Simulation summary

Formula & Space group & Method & Result \\
\hline
CaBi$_2$ScO$_6$ & R3 & r²SCAN & B/G ratio 2.70; longitudinal wave velocity 4.95 km s⁻¹; S-wave velocity V$_S$ 2.46 km s⁻¹; average acoustic velocity 2.77 km s⁻¹; T$_D$ 338 K; κ$_L$,min 0.93 W/(m K) \\
Ac$_2$Fe$_2$Ge$_2$N & C2/m & r²SCAN & mean atoms-in-molecules (AIM) basin volume for Ac 25.2 Å³; mean atoms-in-molecules (AIM) basin volume for Fe 13.9 Å³; mean atoms-in-molecules (AIM) basin volume for Ge 26.4 Å³; mean atoms-in-molecules (AIM) basin volume for N 13.9 Å³ \\